Calculated properties

Within rev-vdW-DF2, Ru(acac)2(CO)2 adsorbed on Ru(10-15) precovered with 8.9 H per nm² (1.69 nm² cell, acac: acetylacetonate) (remark: this method missed its lab check on clean surfaces; an adsorbed state may be short-lived; it binds differently on the clean surface) is found to have a change in adsorption energy from the clean surface (positive if weaker) of 1.05 eV.
An O atom (of a hydroxyl; neighbours Zn at 2.02 Å (which has 4 O), Zn at 2.08 Å (4 O), In at 2.46 Å (5 O); H at 0.989 Å; 0.99 Å from the defect) at interstitial H (charge +1; as a hydroxyl; nearest metals Zn at 2.2 Å, Zn at 2.4 Å, Ga at 2.4 Å, In at 2.7 Å and Zn at 2.8 Å) in amorphous In-Ga-Zn oxide (In:Ga:Zn = 1:3:6) (1 eV broadening, energy scale calibrated to ZnO's measured peak) was studied in r2SCAN with a full core hole (remark: such values missed their lab check; a learned potential made the glass), where its onset of the O K-edge absorption (where the cross-section reaches 0.25 Mb) equals 533.23 eV, its centroid of the O K-edge absorption (over 528 to 548 eV) equals 539.26 eV, its peak energy of the O K-edge absorption (1st of 3 peaks) equals 537.5 eV, its peak energy of the O K-edge absorption (2nd of 3 peaks) equals 539.1 eV and its peak energy of the O K-edge absorption (3rd of 3 peaks) equals 547.2 eV.
Within HSE06, an O vacancy with added 2 F near the interface of SiO2 on the polar faces of 4H-SiC (5.0 Å into a-SiO2 from interface 1, SiO2/4H-SiC(0001) (Si face)) (remark: one site in one model; not checked against measurements) is found to have a binding energy (positive if bound) relative to 2 separate atoms of interstitial F 3.2 Å into the amorphous SiO2 (Fermi level at the VBM of 4H-SiC) of 10.12 eV, a binding energy (positive if bound) relative to 2 separate atoms of interstitial F 3.2 Å into the amorphous SiO2 (Fermi level at mid-gap of 4H-SiC) of 7.32 eV and a binding energy (positive if bound) relative to 2 separate atoms of interstitial F 3.2 Å into the amorphous SiO2 (Fermi level at the CBM of 4H-SiC) of 4.19 eV.
Within r2SCAN+rVV10, one Ca atom on a free-standing trigonal-prismatic (1H) MoSe2 monolayer lacking one Se atom in the upper face and the Se atom directly beneath it (at the saddle point for penetration through the sheet) is found to have a deformation energy of the sheet of 3.84 eV.
An In atom (neighbours O at 2.09, 2.09, 2.12, 2.18, 2.32 and 2.35 Å; nearest metal Ga at 3.03 Å; 2.92 Å from the defect) at interstitial H (charge +1; as a hydroxyl; nearest metals In at 2.8 Å, In at 2.9 Å, In at 2.9 Å, In at 3.0 Å and In at 3.0 Å) in amorphous In-Ga-Zn-O (In:Ga:Zn = 10:1:1) was studied in LAK ΔSCF on r2SCAN geometries (remark: not checked against measurements; a learned potential made the glass; includes a lasting rearrangement of the glass; without the cell's charged background, about 0.2 eV higher per unit of positive charge), where its core-level In 3d binding-energy shift (relative to its element's mean in the defect-free film) equals -0.26 eV.
Within PBE0-D3(BJ)/SMD//B3LYP-D4, Si(SiH3)2F-H + H2O (aqueous Si–H cleavage, H3PO4-assisted, Si cluster model) (1 M etchant, 3 more waters treated explicitly, associative channel) (remark: this method missed its lab check; in ωB97M-V/SMD it lies below a neighboring minimum, so is no barrier from that side) is found to have a Gibbs energy of the second transition state relative to the separated reactants (H transfer, 25 °C) of 52.7 kJ/mol.
A free-standing 1.09 nm diameter [0001] nanowire of Al3Cu2 (P-3m1, #164) (32 atoms per unit cell, composition Al19Cu13) was studied in r2SCAN, where its share of the bulk's bonds lost in the ideal cut (bonds of up to 3 Å) equals 22 % and its share of undercoordinated atoms in the ideal cut equals 66 %.
Within transition-state theory on PBEsol with r2SCAN+rVV10's prefactor, Pd/GaAs(110) (single adatom, bare surface) (remark: the same calculation in r2SCAN+rVV10 missed its lab check on barriers; it lies within the top layers, so is no ordinary adatom; the saddle lies beneath the surface) is found to have a rate per path of hopping in the second easiest direction (25 °C) of 1.6e-05 s⁻¹, a rate per path of hopping in the second easiest direction (100 °C) of 0.039 s⁻¹, a rate per path of hopping in the second easiest direction (250 °C) of 290 s⁻¹ and a rate per path of hopping in the second easiest direction (400 °C) of 41000 s⁻¹.
Within r2SCAN with half a core hole, an O atom (of a hydroxyl; neighbours Ga at 1.85 Å (which has 4 O), Zn at 1.97 Å (4 O); H at 0.984 Å; 0.98 Å from the defect) at interstitial H (charge +1; as a hydroxyl; nearest metals Ga at 2.4 Å, Zn at 2.5 Å, Ga at 2.6 Å, Zn at 3.1 Å and Zn at 3.1 Å) in amorphous Ga-Zn oxide (Ga:Zn = 1:1) (1 eV broadening, energy scale calibrated to ZnO's measured peak) (remark: not checked against measurements; a learned potential made the glass; includes a lasting rearrangement of the glass) is found to have a peak cross-section of the O K-edge absorption (the only peak) of 1.49 Mb.
An In atom (with a share of the trapped electrons; neighbours O at 2.06, 2.22, 2.22 and 2.25 Å; nearest metal In at 2.84 Å; 2.06 Å from the defect) at an O vacancy with one H 2.9 Å away (charge -1; as H on metal; the missing O was bonded to 2 Ga and 1 Zn; the metals nearest to the vacant site are In at 2.1 Å, In at 2.1 Å, Zn at 2.2 Å, Zn at 3.3 Å and Ga at 3.4 Å) in amorphous In-Ga-Zn-O (In:Ga:Zn = 2:1:2) was studied in r2SCAN ΔSCF (remark: not checked against measurements; a learned potential made the glass; it may ionize in a larger cell; metals trap two of the electrons, and in HSE06 such forms are almost never as stable as charge +1; includes a lasting rearrangement of the glass; without the cell's charged background, about 0.2 eV higher per unit of positive charge), where its core-level In 3d binding-energy shift (relative to its element's mean in the defect-free film) equals -0.41 eV.
Within HSE06 on r2SCAN geometries, an O atom (bonded to 4 In; to 4 In and 1 Ga without the defect; 2.68 Å from the defect) at an O vacancy holding two H (charge +2; as one H on metal and a hydroxyl; the missing O was bonded to 1 In and 2 Ga; nearest metals Ga at 2.0 Å, Ga at 2.1 Å, In at 2.4 Å, In at 3.0 Å and Ga at 3.7 Å) in amorphous indium-gallium oxide (2:1 In:Ga) (remark: such values missed their lab check; a learned potential made the glass; the sign means little, as η is near 1) is found to have a quadrupole coupling C_Q of ¹⁷O of -1.37 MHz.
Within RPBE//rev-vdW-DF2, Al(CH3CH(CH2)CH3)2Cp adsorbed on Al-terminated NiAl(100) (remark: the same calculation in rev-vdW-DF2 missed its lab check on binding energies; a bond is so stretched that an adsorbate may be little more than its pieces; an adsorbate's ring lies on the surface, and has nearly left its metal) is found to have a harmonic free energy of adsorption at 10 Pa (200 °C) of 0.69 eV, a harmonic free energy of adsorption at 10 Pa (300 °C) of 1.03 eV and a harmonic free energy of adsorption at 10 Pa (400 °C) of 1.36 eV.
The C–C complex (C_O–C_O) in sapphire (alumina) (charge 0, spin 1, about C1 symmetry, nucleus: O with 4 Al at 1.83 to 2.06 Å, 3.48 Å from the atom with the most spin) was studied in HSE06, where its isotropic ¹⁷O hyperfine coupling a equals -9.19 MHz, its axial ¹⁷O hyperfine coupling b (A∥ = a + 2b) equals -1.86 MHz, its quadrupole coupling eQVzz/h of ¹⁷O equals 2.02 MHz, its field-gradient asymmetry η equals 0.75, its net spin on the atom (in its Voronoi cell) equals 0.024 electrons and its net s spin on the atom (in its PAW sphere) equals 0.002 electrons.
Ba on Al's site in GaAl3P4 (P-43m) (an ordered alloy) was studied in HSE06 (remark: a lower state may be missing; not checked against measurements), where its transition level above valence band (+1/0) equals 0.52 eV, its transition level below conduction band (+1/0) equals 1.79 eV, its transition level above valence band (0/-1) equals 1.05 eV and its transition level below conduction band (0/-1) equals 1.25 eV.
Within r2SCAN on r2SCAN+rVV10 geometries, a surface Ti atom (bonded to 5 O, and to Cl of the adsorbate; 1.6 Å below the adsorbate-free surface's top heavy atom; one of 3 alike) beside intact adsorbed ZrCl4 on hydroxylated anatase TiO2(001) at a terminal OH coverage of 4.7 nm⁻² (surface coverage 0.78 nm⁻²) (remark: the real surface's full reconstruction is left out) is found to have a Bader charge of Ti (ground state) of 2.29 e and a range of the initial-state Ti 2p3/2 shifts over the like atoms (highest less lowest) of 0.12 eV.
The W interstitial in hexagonal gallium nitride (charge +2, spin 1, about Cs symmetry, nucleus: W with 4 N at 1.96 to 2.54 Å and 1 Ga at 2.38 Å, part of the defect and with the most spin) was studied in HSE06 (remark: transition-metal guests' couplings missed their lab check; the orbital term is left out, and may be large; the isotropic part lacks core polarization; in a test radical the isotropic part was over 25% off the all-electron value), where its axial ¹⁸³W hyperfine coupling b (A∥ = a + 2b) equals 14.0 MHz.